compound	space group	method	position of the strongest infrared absorption band [cm⁻¹]	integrated IR intensity (strongest peak) [km/mol]	IR intensity summed over all modes [km/mol]	frequency of the highest polar LO mode [cm⁻¹]
KCr(SO4)2	P-3	r2SCAN+U and HSE06	1028	5439	9320	1287